At the DFT-HSE06 level, the Li₂Ta₄O₁₁ (101̄4) surface (#167) (terminated by O (out of TaO₂), with Li, TaO (out of TaO₂) and O beneath, from the bulk band edges) shows an ionization potential (IP) of 7.07 eV.

At the r²SCAN+rVV10 level, the ordered CdSn₀.₅Si₀.₅As₂ (110) surface (#82) (As-terminated, with CdSn beneath, from the bulk band edges) shows an ionization potential (IP) of 5.12 eV.

According to r²SCAN+rVV10, the (1-12) surface of Ge4SeS3 (P-1) (ending in SeS over 2 S, from the bulk band edges) has an ionization potential (IP) of 5.38 eV.

According to DFT-HSE06, the Mn(PO₄)F (100) surface (#2) (terminated by half a plane of Mn, with F beneath, from the bulk band edges) has an ionization potential (IP) of 8.94 eV.